First-principles data

CH3O adsorbed on Ru(0001) precovered with trimethylenemethane at 2.9 per nm², 1.02 nm² cell, tmm: trimethylenemethane by rev-vdW-DF2 (remark: this method missed its lab check on clean surfaces) => formation energy E_f with respect to gaseous CH4, H2O and H2 0.83 eV, coverage-induced change in adsorption energy from the clean surface (positive if weaker) 0.49 eV
O interstitial near SiO2 on both polar faces of GaN, 0.2 Å into the GaN from interface 1, the Ga face, (0001), of GaN against SiO2, bonded to 2 Ga + 1 N at charge +2, bonded to 3 Ga at charge -2, Fermi level at the VBM of GaN, against O2 molecules by DFT-HSE06 (remark: one site in one model; not checked against measurements) => formation energy of the defect with charge q = +2 0.10 eV, formation energy of the defect with charge q = +1 -0.29 eV, formation energy of the defect with charge q = 0 0.21 eV, formation energy of the defect with charge q = -1 2.62 eV, formation energy of the defect with charge q = -2 4.71 eV
NH2 on Mo(321) with 1.2 preadsorbed C6H6 per nm², simulation cell of 1.67 nm² in the surface plane by RPBE//rev-vdW-DF2 (remark: the same calculation in rev-vdW-DF2 missed its lab check on clean surfaces) => formation energy ΔEf with respect to gaseous NH3 and H2 -1.25 eV
substitutional N on an O site near the amorphous HfO2/amorphous InGaZn4O7 interface, 1.7 Å into the amorphous HfO2 from interface 2, at a site bonded to 3 Hf, Fermi level at the VBM of amorphous InGaZn4O7, against N2 molecules and O2 molecules by DFT-HSE06 (remark: one site in one model; includes a wider rearrangement of the stack; not converged with the cell's size; not checked against measurements) => formation energy of the defect with charge q = +5 -6.54 eV, formation energy of the defect with charge q = +4 -4.26 eV, formation energy of the defect with charge q = +3 -1.07 eV
BH2 adsorbed on Ir(211) precovered with 1.6 hfac per nm², 1.82 nm² cell, hfac: hexafluoroacetylacetonate by optB88-vdW//rev-vdW-DF2 (remark: the same calculation in rev-vdW-DF2 missed its lab check on clean surfaces; an adsorbed state may be short-lived) => formation energy ΔEf with respect to gaseous BH3 and H2 -1.95 eV
substitutional Si on an Al site near the amorphous Al2O3/amorphous SiO2 interface, 4.9 Å into the amorphous Al2O3 from interface 2, at a site bonded to 5 O, Fermi level at the VBM of amorphous Al2O3, against Si and fcc Al by DFT-r2SCAN (remark: one site in one model; includes a wider rearrangement of the stack; not checked against measurements) => formation energy of the defect with charge q = +1 -0.65 eV, formation energy of the defect with charge q = 0 3.65 eV
Hf substituting for Si near the interface between HfO2 and Si(001), 8.1 Å into the Si from interface 2, the lower (001) face of Si against HfO2, at a site bonded to 4 Si, Fermi level at the VBM of Si, against hcp Hf and Si by DFT-HSE06 (remark: one site in one model; includes a wider rearrangement of the stack; its depth differs with its charge; a hybrid's energy for a metal is a doubtful reference; not checked against measurements) => formation energy of the defect with charge q = +2 2.71 eV, formation energy of the defect with charge q = +1 2.86 eV
V_O in a-In-Mg-Zn-O (In:Mg:Zn = 3:1:2), site-averaged, Fermi level at the conduction band minimum (n-type limit), ½O2 reference by DFT-r2SCAN (remark: a learned potential made the glass; not checked against measurements) => formation energy at charge +2 2.36 eV